Within HSE06, F_O in a-InGaZnO4 (cooling rate 270 K/ps) (site average, EF at the conduction-band edge, referenced to ½F2 and ½O2) (remark: a learned potential made the glass; not checked against measurements) is found to have a formation energy at charge +1 of -0.81 eV.
interstitial O atom in the vicinity of the a-Al2O3/a-SiO2 interface (2.6 Å into the amorphous Al2O3 from interface 1, bonded to 1 Al + 1 Si at charge +1, bonded to 1 Al + 1 Si at charge -2, Fermi level at the VBM of amorphous Al2O3, against O2 molecules) was studied in HSE06 (remark: one site in one model; includes a wider rearrangement of the stack; the defect moves or rebonds away from this site; not converged with the cell's size; its depth differs with its charge; not checked against measurements), where its formation energy of the defect with charge q = -1 equals 2.52 eV.
Within HSE06, vacant O site in amorphous In–Ta oxide (In:Ta = 5:1) (averaged over sites, EF = CBM, ½O2 reference) (remark: a learned potential made the glass; not checked against measurements; single trapped electrons weren't searched, and may be lower in hybrids; some of its traps are shallow in r2SCAN, and may ionise in a larger cell; at some sites another trap is over 1 eV lower) is found to have a formation energy at charge 0 of 3.36 eV.
Within RPBE//rev-vdW-DF2, CH3O/Ir(111) with 1.9 acac nm⁻² preadsorbed (1.61 nm² cell, acac: acetylacetonate) (remark: the same calculation in rev-vdW-DF2 missed its lab check on clean surfaces) is found to have a formation energy referenced to gas-phase CH4, H2O and H2 of 1.93 eV.
interstitial O near the interface of Al2SiO5 on GaN(0001) (3.1 Å into the amorphous Al2SiO5 from interface 2, the N face, (000-1), of GaN against Al2SiO5, bonded to 1 Al + 1 O at charge +1, bonded to 1 Al + 1 Si at charge -2, Fermi level at the VBM of GaN, against O2 molecules) was studied in HSE06 (remark: one site in one model; includes a wider rearrangement of the stack; the defect moves or rebonds away from this site; not checked against measurements), where its formation energy of the defect with charge q = -2 equals 4.63 eV.
TaCp(CO)3 adsorbed on N-terminated ε-TaN(10-11) was studied in rev-vdW-DF2 (remark: this method missed its lab check; some starts fell apart, so it may be short-lived), where its formation energy taking Ta(s), CH4(g), H2O(g) and H2(g) as the reference states equals 6.05 eV.
Within RPBE//rev-vdW-DF2, NH2NH_ad on the rhodium (111) facet already bearing Cp ligands at a surface density of 1.3 nm⁻² (slab area 1.57 × 10⁻¹⁴ cm² per cell) (remark: the same calculation in rev-vdW-DF2 missed its lab check on clean surfaces) is found to have a formation energy relative to NH3(g) and H2(g) of 1.77 eV.
Within optB88-vdW//rev-vdW-DF2, CH2CHCHC on the Si/Ti-terminated C54 TiSi2(131) surface (a < b < c setting) (remark: the same calculation in rev-vdW-DF2 missed its lab check) is found to have a formation energy relative to CH4(g) and H2(g) of 3.24 eV.
Within HSE06, an Al vacancy near the interface of a Si3N4 layer on the polar faces of Al0.25Ga0.75N (3.9 Å into the Al0.25Ga0.75N from interface 2, the N face, (000-1), of Al0.25Ga0.75N against Si3N4, at a site bonded to 4 N, Fermi level at the VBM of Al0.25Ga0.75N, against fcc Al) (remark: one site in one model; the defect moves or rebonds away from this site; not converged with the cell's size; a hybrid's energy for a metal is a doubtful reference; not checked against measurements) is found to have a formation energy of the defect with charge q = -3 of 15.51 eV.
Within r²SCAN, an O vacancy near the interface of amorphous HfO2 on amorphous Al2O3 (0.9 Å into the amorphous Al2O3 from interface 1, at a site bonded to 2 Al + 1 Hf, Fermi level at the VBM of amorphous HfO2, against O2 molecules) (remark: one site in one model; a lower structure may be missing; not checked against measurements) is found to have a formation energy of the defect with charge q = +2 of 1.17 eV.
Al(CH3)3Cl on Al/Ru-terminated RuAl(110) was studied in optB88-vdW//rev-vdW-DF2 (remark: the same calculation in rev-vdW-DF2 missed its lab check; some starts fell apart, so it may be short-lived), where its formation energy taking Al(s), CH4(g), HCl(g) and H2(g) as the reference states equals -0.61 eV.
the SiBr2N(CH3)2 adsorbate on a Mo/Si-terminated (110) slab of tetragonal MoSi2 was studied in r²SCAN+rVV10//rev-vdW-DF2 (remark: the same calculation in rev-vdW-DF2 missed its lab check; some starts fell apart, so it may be short-lived), where its formation energy against CH4(g), NH3(g), SiH4(g), HBr(g) and H2(g) equals -1.82 eV.
substitutional zinc (Zn_Al) near the interface in an amorphous Al2O3-on-InGaZnO4 stack, both layers amorphous (0.4 Å into the amorphous Al2O3 from interface 2, at a site bonded to 4 O, Fermi level at the VBM of amorphous InGaZnO4, against hcp Zn and fcc Al) was studied in HSE06 (remark: one site in one model; not converged with the cell's size; a hybrid's energy for a metal is a doubtful reference; not checked against measurements), where its formation energy of the defect with charge q = 0 equals 6.03 eV.
Within RPBE//rev-vdW-DF2, CH2CCHC adsorbed on Al-terminated Ni2Al3(10-11) (remark: the same calculation in rev-vdW-DF2 missed its lab check) is found to have a formation energy relative to CH4(g) and H2(g) of 5.28 eV.
V_O defect in the interface region of a-La2O3 on a-SiO2 (depth 4.0 Å in a-La2O3 from interface 2, site with 4 La bonds, Fermi level at the a-La2O3 valence-band maximum, referenced to O2 molecules) was studied in r²SCAN (remark: one site in one model; the defect moves or rebonds away from this site; not converged with the cell's size; a lower structure may be missing; not checked against measurements), where its formation energy of the defect with charge q = +2 equals 1.02 eV.
interstitial O near the interface of amorphous HfO2 on amorphous SiO2 (4.0 Å into the amorphous SiO2 from interface 1, bonded to 2 O at charge +2, bonded to 3 Hf at charge -2, Fermi level at the VBM of amorphous HfO2, against O2 molecules) was studied in r²SCAN (remark: one site in one model; the defect moves or rebonds away from this site; its depth differs with its charge; not checked against measurements), where its formation energy of the defect with charge q = -1 equals 2.27 eV.
Within r²SCAN, the SiO2/4H-SiC(1-100) interface with one nearby Si atom replaced by C (0.3 Å into the amorphous SiO2 from interface 1, at a site bonded to 1 C + 3 O, Fermi level at the VBM of 4H-SiC, against graphite and Si) (remark: one site in one model; not checked against measurements) is found to have a formation energy of the defect with charge q = +1 of 6.18 eV and a formation energy of the defect with charge q = 0 of 5.38 eV.
O-site F in amorphous In-Ga mixed oxide ([In]:[Ga] = 1:5) (site average, EF at the conduction-band edge, referenced to ½F2 and ½O2) was studied in DD-PBE0 (remark: a learned potential made the glass; not checked against measurements), where its formation energy at charge +1 equals 0.26 eV.
interstitial O in amorphous In-Ga-Zn oxide (In:Ga:Zn = 3:1:2) (at a site where it rests at charge 0 as a peroxide ion, with O bonded to Ga at 1.86 Å, In at 2.27 Å, and O bonded to Zn at 2.02 Å, In at 2.32 Å, Fermi level at the conduction band minimum, against ½O2) was studied in HSE06 (relaxed in HSE06) (remark: a learned potential made the glass; not checked against measurements, and a related check on crystals missed; one site in one model), where its formation energy at charge -1 equals 0.56 eV and its formation energy at charge -2 equals -0.51 eV.
F_O in amorphous In-Ga-Zn-O (In:Ga:Zn = 10:1:1) (site average, EF at the conduction-band edge, referenced to ½F2 and ½O2) was studied in HISS (remark: a learned potential made the glass; not checked against measurements; some sites trap no further electrons), where its formation energy at charge +1 equals -1.16 eV.
Within RPBE//rev-vdW-DF2, SiH2I on Si-terminated TaSi2(10-12) with 9.2 Cl atoms per nm² preadsorbed (slab area 1.53 × 10⁻¹⁴ cm² per cell) (remark: the same calculation in rev-vdW-DF2 missed its lab check on clean surfaces; the surface itself rearranges; the layer rearranges into a higher form than its reference, and a lower one may exist; the layer has a lower arrangement that the search missed; may include a further rebuilding of the surface; the layer is metastable) is found to have a formation energy referenced to gas-phase SiH4, HI and H2 of 0.75 eV and a ΔΔE_ads vs. clean surface (positive = weaker binding) of 1.72 eV.
oxygen vacancy in amorphous In–W–Zn–O (In:W:Zn = 3:1:2) (averaged over sites, EF = CBM, ½O2 reference) was studied in HISS (remark: a learned potential made the glass; not checked against measurements; single trapped electrons weren't searched, and may be lower in hybrids), where its formation energy at charge +2 equals 4.77 eV.
Within optB88-vdW//rev-vdW-DF2, CH3C(CH3)NC(CH3)NCH(CH2)CH2 on the Al-terminated (100) surface of NiAl (remark: the same calculation in rev-vdW-DF2 missed its lab check) is found to have a formation energy referenced to gas-phase CH4, NH3 and H2 of 3.96 eV.
Within HISS, Sb on Si's site near the interface of SiO2 on Si(001) (model 3) (1.2 Å into the amorphous SiO2 from interface 2, at a site bonded to 4 O, Fermi level at the VBM of Si, against rhombohedral Sb and Si) (remark: one site in one model; includes a wider rearrangement of the stack; not checked against measurements) is found to have a formation energy of the defect with charge q = -1 of 6.72 eV.